trigonal Bi3OBr7 in P3m1 | r²SCAN + spin-orbit coupling | valence-band spin splitting Δv 9 meV | spin-splitting energy ΔE (CB) 130 meV | linear spin-splitting coefficient of the conduction band 0.98 eV Å
monoclinic BaIn2ZrF8 in P2/m | r²SCAN + spin-orbit coupling | valence-band spin splitting Δv 0.00 meV | valence-band spin-splitting constant 0.00 eV Å | spin-splitting energy ΔE (CB) 0.00 meV | linear spin-splitting coefficient of the conduction band 0.00 eV Å
triclinic PaHBr6 in P-1 | r²SCAN + spin-orbit coupling | valence-band spin splitting Δv 0.00 meV | valence-band spin-splitting constant 0.00 eV Å | spin-splitting energy ΔE (CB) 0.00 meV | linear spin-splitting coefficient of the conduction band 0.00 eV Å
NaPaOSe2 in Cmcm | r²SCAN + spin-orbit coupling | valence-band spin splitting Δv 0.00 meV | valence-band spin-splitting constant 0.00 eV Å | spin-splitting energy ΔE (CB) 0.00 meV | linear spin-splitting coefficient of the conduction band 0.00 eV Å
monoclinic Ca7Mg2N6 in C2/m | r²SCAN + spin-orbit coupling | valence-band spin splitting Δv 0.00 meV | valence-band spin-splitting constant 0.00 eV Å | spin-splitting energy ΔE (CB) 0.00 meV | linear spin-splitting coefficient of the conduction band 0.00 eV Å
perovskite-type rubidium niobate in Amm2 | r²SCAN + spin-orbit coupling | valence-band spin splitting Δv 0.00 meV | spin-splitting energy ΔE (CB) 0.00 meV
triclinic C28H28Br2Cd2N4O10 in P-1 | r²SCAN + spin-orbit coupling | valence-band spin splitting Δv 0.00 meV | valence-band spin-splitting constant 0.00 eV Å | spin-splitting energy ΔE (CB) 0.00 meV | linear spin-splitting coefficient of the conduction band 0.00 eV Å
C11H16BNO4 in P21 | r²SCAN + spin-orbit coupling | valence-band spin splitting Δv 0.00 meV | spin-splitting energy ΔE (CB) 0.00 meV
monoclinic Rb2SiSe4 in C2/m | r²SCAN + spin-orbit coupling | valence-band spin splitting Δv 0.00 meV | valence-band spin-splitting constant 0.00 eV Å | spin-splitting energy ΔE (CB) 0.00 meV | linear spin-splitting coefficient of the conduction band 0.00 eV Å
tetragonal Cs2SnIBr5 in I4mm | r²SCAN + spin-orbit coupling | valence-band spin splitting Δv 0.00 meV | valence-band spin-splitting constant 0.05 eV Å | spin-splitting energy ΔE (CB) 0.00 meV | linear spin-splitting coefficient of the conduction band 0.11 eV Å
rhombohedral RbBe2(BO3)F2 (RBBF) in R32 | r²SCAN + spin-orbit coupling | valence-band spin splitting Δv 13 meV | valence-band spin-splitting constant 0.06 eV Å | spin-splitting energy ΔE (CB) 0.00 meV
monoclinic K2Sc2HfS6 in C2/m | r²SCAN + spin-orbit coupling | valence-band spin splitting Δv 0.00 meV | valence-band spin-splitting constant 0.00 eV Å | spin-splitting energy ΔE (CB) 0.00 meV | linear spin-splitting coefficient of the conduction band 0.00 eV Å